Formula; System; Theory; Remark; Base-10 logarithm of the reaction probability per incident gas molecule at 300 °C, if not blocked by the layer
the reaction HCOOH* → COOH* + H* on Ru(10-15) precovered with 8.9 CO per nm²; 1.35 nm² cell; harmonic transition-state theory on optB88-vdW//rev-vdW-DF2; "the same calculation in rev-vdW-DF2 missed its lab check on clean surfaces' barriers; the barrier may be too high, as the path starts above the reactants' lowest state; the layer rearranges into a higher form than its reference, and a lower one may exist; the search may have missed a lower arrangement of the layer; any barrier to entering the layer is left out"; -1.6